DFT results

## trigonal GeSi4C (#156), neutral Si monovacancy (VSi) (site 3 of 4), 24-atom supercell, elemental reference states
GGA-PBE results
remark: doubtful: it includes the strain energy of another functional's geometry
energy of formation: 2.2 eV

## orthorhombic ordered Hf0.5Zr0.5O2 (#51), neutral interstitial Li atom (Li_{i}), 24-atom supercell, elemental reference states
GGA-PBE results
remark: doubtful: it includes the strain energy of another functional's geometry
energy of formation: 0.6 eV

## tetragonal NaCuSe (#129), neutral Cu monovacancy (VCu), 24-atom supercell, elemental reference states
GGA-PBE results
remark: doubtful: it includes the strain energy of another functional's geometry
energy of formation: -0.2 eV

## Bi2Sb2STe5 (P1), neutral Te vacancy (site 1 of 5), 30-atom cell, from the pure elements
GGA-PBEsol results
remark: doubtful
energy of formation: 1.3 eV

## monoclinic Nb2Mo2Se5Te3 (#6), neutral Se monovacancy (VSe) (site 5 of 5), 24-atom supercell, elemental reference states
r2SCAN+rVV10 results
remark: doubtful: it includes the strain energy of another functional's geometry
energy of formation: 2.7 eV

## orthorhombic NbPS (#71), neutral native P interstitial (P_{i}), 30-atom supercell, elemental reference states
GGA-PBE results
energy of formation: 3.5 eV

## δ′-NbN (#194), neutral native N interstitial (N_{i}), nitrogen-rich, 36 atoms/cell
PBE+D2 results
remark: doubtful: it includes the strain energy of another functional's geometry
energy of formation: 3.9 eV

## monoclinic HfWO5 (#6), neutral O monovacancy (VO) (site 3 of 5), 28-atom supercell, elemental reference states
GGA-PBEsol results
energy of formation: 4.6 eV